Calculated properties

Task: estimate the B2GP-PLYP-D3(BJ)//ωB97X-D3(BJ) result for the gas-phase dissociative ionization e⁻ + Zn(NHMe)2 → Zn(NHMe) + NHMe⁺ (rearranged) + 2 e⁻ (remark: not checked against measurements).
Answer: reaction threshold energy from thermochemistry at 0 K 9.20 eV

Q: What does CCSD(T)//ωB97X-D3(BJ) give for the gas-phase dissociative ionization e⁻ + CH2=CMeCOOMe → CH3C(CH2)CO2⁺ (as loosely held pieces) + CH3 + 2 e⁻ (parent molecule: methyl methacrylate)?
A: The reaction threshold energy from thermochemistry at 0 K is 12.98 eV.

Q: What does B2GP-PLYP-D3(BJ)//ωB97X-D3(BJ) give for the gas-phase dissociative ionization e⁻ + HfH(NMe2) → Hf(NMe2) + H⁺ + 2 e⁻ (remark: not checked against measurements; the spin-orbit correction may lower a closed shell slightly too much)?
A: The reaction threshold energy from thermochemistry at 0 K is 16.42 eV.

Task: estimate the ωB97M-V//ωB97X-D3(BJ) result for the gas-phase ion-pair formation e⁻ + MgCp(NCO) → MgCp⁺ + NCO⁻ + e⁻ (remark: not checked against measurements).
Answer: reaction threshold energy from thermochemistry at 0 K 7.87 eV

Task: estimate the ωB97M-V//ωB97X-D3(BJ) result for the gas-phase ion-pair formation e⁻ + SnH2Me → SnHMe⁺ (rearranged) + H⁻ + e⁻ (remark: not checked against measurements).
Answer: reaction threshold energy from thermochemistry at 0 K 8.38 eV

Q: What does ωB97M-V//ωB97X-D3(BJ) give for the Cl-loss channel forming MoO2H⁻ in DEA to gaseous MoO2HCl (remark: not checked against measurements)?
A: The reaction threshold energy from thermochemistry at 0 K is 2.09 eV.

Task: estimate the ωB97M-V//ωB97X-D3(BJ) result for the gas-phase dissociative electron attachment e⁻ + Si(NHMe) → Si + NHMe⁻ (remark: not checked against measurements).
Answer: reaction threshold energy from thermochemistry at 0 K 3.80 eV

Q: What does B2GP-PLYP-D3(BJ)//ωB97X-D3(BJ) give for the process MoH2Cl3(g) + e⁻ → MoH2Cl2⁺(g, rearranged) + Cl(g) + 2e⁻ (remark: not checked against measurements; a ground state's spin is unsure)?
A: The reaction threshold energy from thermochemistry at 0 K is 12.03 eV.

Q: What does ωB97M-V//ωB97X-D3(BJ) give for the gas-phase dissociative ionization e⁻ + Hf(NHMe)(OMe)3 → Hf(NHMe)(OMe)2 + OCH3⁺ (rearranged) + 2 e⁻ (remark: not checked against measurements)?
A: The reaction threshold energy from thermochemistry at 0 K is 12.28 eV.

Q: What does B2GP-PLYP-D3(BJ)//ωB97X-D3(BJ) give for the gas-phase EI fragmentation SnF2Cl + e⁻ → [SnFCl]⁺ + F + 2e⁻ (remark: not checked against measurements)?
A: The reaction threshold energy from thermochemistry at 0 K is 13.11 eV.

Task: estimate the B2GP-PLYP-D3(BJ)//ωB97X-D3(BJ) result for the gas-phase dissociative electron attachment e⁻ + GeH3(OMe) → GeH2(OMe) + H⁻ (remark: not checked against measurements).
Answer: reaction threshold energy from thermochemistry at 0 K 2.94 eV

Q: What does PBE0-D3(BJ)//ωB97X-D3(BJ) give for the gas-phase dissociative ionization e⁻ + disilazane → SiH3NHSiH2 + H⁺ + 2 e⁻ (remark: not checked against measurements)?
A: The reaction threshold energy from thermochemistry at 0 K is 17.29 eV.